DD-PBE0 on HSE06 geometries run on aluminum nitride (AlN), (Ge_Al–Li_Al) defect complex, charge +1, spin 1, about C1 symmetry, nucleus: Ge with 4 N at 1.82 to 1.89 Å, part of the defect, 5.01 Å from the atom with the most spin (remark: the ground state is unsure) finished: quadrupole coupling eQVzz/h of ⁷³Ge = 23.5 MHz, net spin on the atom (in its Voronoi cell) = 0.000 electrons
r2SCAN on HSE06 geometries run on rutile GeO2 (P42/mnm), Mn on Ge's site, charge 0, spin 3/2, about D2h symmetry, nucleus: Ge with 6 O at 1.87 to 1.91 Å, 2.87 Å from the atom with the most spin, mean of 2 alike finished: quadrupole coupling eQVzz/h of ⁷³Ge = 16.0 MHz, net spin on the atom (in its Voronoi cell) = 0.007 electrons
r2SCAN on HSE06 geometries run on gallium nitride (GaN), (Ge_Ga–Li_Ga) defect complex, charge 0, spin 1/2, about Cs symmetry, nucleus: Ge with 4 N at 1.83 to 1.89 Å, part of the defect, 5.12 Å from the atom with the most spin finished: quadrupole coupling eQVzz/h of ⁷³Ge = 20.9 MHz, net spin on the atom (in its Voronoi cell) = 0.001 electrons